r2SCAN+rVV10 gives the reaction AsH3(g) + H* → AsH2* + H2(g) (exchange with a surface group; the two bonds swap partners) at a surface Ge atom on Ge(111) surface with H termination (1.25 nm² supercell) an interatomic distance of the newly created As-Ge bond in the reaction product of 2.45 Å. r2SCAN+rVV10 gives the reaction AsH2C(CH3)3(g) → AsHC(CH3)3* + H* (dissociative adsorption) at the two atoms of one dimer (bare Ge and bare Ge) on otherwise H-covered Si(001)-2×1 (2.36 nm² cell) an interatomic distance of the newly created As-Ge bond in the reaction product of 2.44 Å and an interatomic distance of the newly created H-Ge bond in the reaction product of 1.54 Å.